crystal & space group & theory & volume [Å³/atom] \\
\hline
Cs1 F1 I2 & #123 & DFT-LDA & 35 \\